DFT results

WIrO4 [Cmmm], (010) surface, 13.4 Å film; PBEsol; E_surf: 1.04 J/m²
rhombohedral InScY2N4 [#166], (11-20) surface, 5.0 Å thick film; PBEsol (remark: doubtful: it includes the strain energy of another functional's geometry); E_surf: 2.53 J/m²
α-titanium [#194], (0001) surface, 9.2 Å thick film; PET-MAD-S 1.6 (machine-learned potential); E_surf: 2.19 J/m² [expt.: Ti (P63/mmc): mean surface energy = 1.7 J/m²]
TiAl [P-3m1], (10-10) surface, 10.2 Å film; r2SCAN (remark: doubtful: it includes the strain energy of another functional's geometry); E_surf: 1.61 J/m²
InGaNAs [R3m], (11-20) surface, 7.6 Å film; LDA; E_surf: 0.78 J/m²
Pt3NiS4 [Pmmm], (110) surface, 12.0 Å film; PBE; E_surf: 0.61 J/m²
rhombohedral Mo6W [#148], (11-20) surface, 11.7 Å thick film; PBEsol; E_surf: 3.34 J/m²
tetragonal bismuth oxysulphide [#139], (100) surface, 7.6 Å thick film; LDA; E_surf: 0.69 J/m²